DFT results

Au1 Na5 O4 (#12) was studied in r2SCAN meta-GGA, where its square root of the per-axis mean-square displacement (MSD) of Na at 0 K equals 0.063 Å, its square root of the per-axis mean-square displacement (MSD) of Au at 0 K equals 0.031 Å and its square root of the per-axis mean-square displacement (MSD) of O at 0 K equals 0.059 Å.

Within HSE06+SOC, mobile holes (h⁺) in Th3P4-type Th3Sb4 is found to have a (PF/τ)_max (300 K) of 13 ×10¹⁰ W/(m K² s), a (PF/τ)_max (600 K) of 32 ×10¹⁰ W/(m K² s) and a (PF/τ)_max (900 K) of 43 ×10¹⁰ W/(m K² s).